Simulation summary

formula; space group; case; method; remark; result
α-cristobalite SiO₂(101) slab bearing 4.9 single silanols (≡Si-OH) per square nanometer of surface; -; "band of the antisymmetric C-H stretch of CH3 bonded to C (the lower in wavenumber of 2 such; 2 modes per cell) at the reacting site after the step O-H* + Hf(MeCp)2Me(OMe) → O-Hf(MeCp)2(OMe)* + CH4, 1.6 nm² surface cell"; DFT (PBEsol); "not checked against measurements; the product may have lower forms; rough, from few k-points"; infrared intensity (per cell, summed over both in-plane directions) 5.4 km/mol
Mg and Hf co-doped wurtzite GaN (8.33% and 8.33% of cation sites, respectively); -; 0 GPa, Ga₄₀Mg₄Hf₄N₄₈ quasirandom supercell, single configuration; DFT (r2SCAN); not checked against measurements; "lattice constant a 3.235 Å; lattice constant c 5.202 Å"
BC on Ru(101̄5); -; -; r²SCAN+rVV10//rev-vdW-DF2; the same calculation in rev-vdW-DF2 missed its lab check; formation energy (against BH3(g), CH4(g) and H2(g)) -0.75 eV
bixbyite indium oxide; -; Ge_In-Fᵢ associate, charge +1, spin 1/2, on the In site with 6 O at a mean 2.18 Å, about C1 symmetry, nucleus: In with 1 F at 2.14 Å and 6 O at 2.14 to 2.29 Å, 2.29 Å from the atom with the most spin; PBEsol on HSE06 geometries; a lower, rearranged state exists; "quadrupole coupling eQVzz/h of ¹¹⁵In -105 MHz; net spin on the atom (in its Voronoi cell) -0.003 electrons"
amorphous Al2O3 on amorphous InGaZn4O7; -; "C on O's site with added H (charge +4; spin moment 1 μB; 1.6 Å into the amorphous InGaZn4O7 from the interface; nearest its centre are C at 1.5 Å, H at 1.5 Å and Zn at 1.7 Å) in a stack"; PBEsol on HSE06 geometries; "atoms' shifts narrowly missed their lab check; one small model of the interface; includes a wider rearrangement of the stack; a lower structure may be missing"; "initial-state Zn 2p binding-energy shift caused by the defect (one atom 1.7 Å from the defect's centre) 1.27 eV; initial-state O 1s binding-energy shift caused by the defect (one atom 1.9 Å from the defect's centre) 1.72 eV; initial-state O 1s binding-energy shift caused by the defect (one atom 2.3 Å from the defect's centre) 0.85 eV; initial-state O 1s binding-energy shift caused by the defect (one atom 2.5 Å from the defect's centre) 0.55 eV; initial-state Zn 2p binding-energy shift caused by the defect (one atom 2.6 Å from the defect's centre) 1.27 eV; initial-state O 1s binding-energy shift caused by the defect (one atom 2.6 Å from the defect's centre) 3.63 eV"
MoP; P-6m2; free-standing 0.56 nm thick (10-10) film, 4 atomic layers, unlike faces with the top one P-terminated, 300 K, current along [1-210]; PBEsol on rescaled r²SCAN geometries; not checked against measurements; "ballistic conductance per width (Fermi level shifted by -0.2 eV) 4.52 G₀/nm; ballistic conductance per width (Fermi level shifted by -0.1 eV) 4.10 G₀/nm; ballistic conductance per width (Fermi level shifted by +0.1 eV) 4.05 G₀/nm; ballistic conductance per width (Fermi level shifted by +0.2 eV) 4.48 G₀/nm"
OH on the bare RuAl(110) surface; -; molecularly adsorbed at 1.00 per nm²; rev-vdW-DF2; -; shortest bond from adsorbate O to surface Al 1.84 Å
amorphous Ga-Zn-O with Ga:Zn = 1:2; -; "O atom (bonded to 1 Ga and 3 Zn; 3.32 Å from the defect) at an O vacancy (charge +2; the missing O was bonded to 2 Ga and 2 Zn; nearest metals Zn at 1.6 Å, Zn at 2.1 Å, Ga at 2.4 Å, Ga at 2.9 Å and Zn at 3.1 Å)"; DFT (r2SCAN); "not checked against measurements; a learned potential made the glass; includes a lasting rearrangement of the glass; without the cell's charged background, about 0.2 eV higher per unit of positive charge; with the core hole its sign may differ"; "initial-state O 1s binding-energy shift (relative to its element's mean in the defect-free film) 0.27 eV; initial-state O 1s binding-energy shift (relative to the same atom without the defect) -0.14 eV"
InGaZnO₄ (amorphous); -; "O atom (bonded to 2 In and 2 Zn; 2.92 Å from the defect) at an O vacancy holding two H (charge +2; as one H on metal and a hydroxyl; the missing O was bonded to 3 In and 1 Zn; nearest metals Zn at 1.7 Å, In at 2.2 Å, In at 2.3 Å, In at 2.5 Å and Zn at 3.0 Å)"; LAK on r²SCAN geometries; "such values missed their lab check; a learned potential made the glass"; quadrupole coupling C_Q of ¹⁷O -2.57 MHz
cubic silicon; No. 227; Si primary knock-on atom (PKA), struck atom bonded to 4 Si, 144 atoms per cell, 0 K, momentum transfer along [1 0.28 0.54], 26° off the direction to a bonded atom, Si lying 2.1 Å downrange at a lateral offset of 1.0 Å; r²SCAN molecular dynamics; "not checked against measurements; may be too low, as the damage wasn't relaxed; from the kinematics of one head-on collision with a free atom"; "minimum H ion energy to give the threshold recoil (for any lasting damage) 147 eV; minimum He ion energy to give the threshold recoil (for any lasting damage) 45.1 eV; minimum B ion energy to give the threshold recoil (for any lasting damage) 24.5 eV; minimum F ion energy to give the threshold recoil (for any lasting damage) 20.5 eV; minimum Ar ion energy to give the threshold recoil (for any lasting damage) 20.3 eV; minimum As ion energy to give the threshold recoil (for any lasting damage) 24.8 eV"
reaction GaCl(OH)₂(g) → GaCl(OH)(g) + OH(g); -; -; r²SCAN-D4//ωB97X-D3(BJ); not checked against measurements; bond dissociation energy at 0 K 4.12 eV
orthorhombic ZrAl; No. 63; Alᵢ; DFT (PBEsol); not checked against measurements; effective formation energy (stoichiometric crystal at 300 °C) 2.51 eV